Simulation summary

The reaction O-AlEt2* + NH3 → O-AlEt(NH2)* + C2H6 (co-reactant's ligand exchange; following O-H* + AlEt3 → O-AlEt2* + C2H6; the grafted Al is bonded to one O and one OH of the surface) on α-cristobalite SiO2(101) with 4.9 single silanols per nm² (1.63 nm² cell) was studied in r2SCAN+rVV10, where its q_Bader of the reacting O atom at the TS equals -1.53 e, its q_Bader of the reacting Al atom at the TS equals 2.48 e, its q_Bader of the reacting C atom at the TS equals -0.62 e and its q_Bader of the reacting N atom at the TS equals -1.32 e.
Within r2SCAN+rVV10, the reaction O-H* + MoO2Cl2 → O-MoO2Cl* + HCl at a full inhibitor layer of 1-octanethiol (bound by OctSH + OH* → C8H17S* + H2O; 4.5 per nm²) on amorphous Al2O3 with 7.2 OH per nm² (1.11 nm² cell) (remark: an unconfirmed saddle; one patch of a glass that a learned potential made; the slab has a lower form) is found to have a Bader partial charge on the reacting O atom in the transition-state structure of -1.58 e, a Bader partial charge on the reacting H atom in the transition-state structure of 0.40 e, a Bader partial charge on the reacting Mo atom in the transition-state structure of 2.46 e and a Bader partial charge on the reacting Cl atom in the transition-state structure of -0.44 e.
The reaction OH* + aniline → NHPh* + H2O (surface group's replacement) on monoclinic HfO2(-111) with hydroxyl coverages of 2.3 OH/nm² (terminal) and 2.3 OH/nm² (bridging) (1.31 nm² surface cell) was studied in r2SCAN+rVV10, where its q_Bader of the reacting O atom at the TS equals -1.25 e, its q_Bader of the reacting N atom at the TS equals -1.28 e and its q_Bader of the reacting H atom at the TS equals 0.63 e.